First-principles data

[PBEsol] Al5Mn2Lu (space group I4/mmm): magnetic moment = 0.0 μ_B/atom
[PBEsol] InAg2SeS2 (space group Cc): enthalpy of formation = -0.2 eV/atom
[GFN1-xTB (tight binding)] NiPt3Se8 (space group R-3m): electronic DOS in a window of about ±0.4 eV centered on the Fermi energy = 0.553 states/eV per atom
[HSE06+D3] CdPO2F (space group P21/m): computed direct band gap = 2.926 eV
[HSE06] CoSrSb (space group P63/mmc), lattice parameters set to SrPdSb values (remark: doubtful): elastic stiffness constant C44 = 22.61 GPa, Poisson's ratio (Voigt–Reuss–Hill average) = 0.272, longitudinal wave speed cL in a polycrystal = 3.885 km s⁻¹, isotropic aggregate VS = 2.173 km s⁻¹, θD^el = 238.5 K
[AM05+U] NiYSb (space group F-43m): bulk modulus B0 = 100 GPa
[r2SCAN] CdPb5Se3Te3 (space group P3m1): mh* (harmonic average over directions) = 0.217 mₑ
[PBEsol] Pb5STe4 (space group R-3m): computed direct band gap = 0.550 eV
[PBEsol] W2MoHfO10 (space group Cm): electronic DOS in a window of about ±0.4 eV centered on the Fermi energy = 0.250 states/eV per atom, spin polarization around the Fermi energy = 5.82 %, max. atomic spin moment ms = 0.648 μ_B
[MACE-MPA-0 (machine-learned potential)] CuUAs2 (space group P4/nmm), +1.5% (001) biaxial strain: volume per atom = 19 Å³/atom
[AM05] Al6PdCa (space group P4/mmm): enthalpy of formation = -0.3 eV/atom
[PBEsol+DMFT] Fe3CrTa4 (space group P4/mmm): computed energy gap = 0.0 eV